Calculated properties

adsorbed BN on Rh(111)
functional: rev-vdW-DF2
closest B(ads)–Rh(surf) contact: 2.03 Å
closest N(ads)–Rh(surf) contact: 2.07 Å
B–N bond length in the adsorbate: 1.41 Å

B2* on Al/Rh-terminated RhAl(110)
functional: rev-vdW-DF2
closest B(ads)–Rh(surf) contact: 1.97 Å
closest B(ads)–Al(surf) contact: 2.24 Å
B–B bond length in the adsorbate: 1.60 Å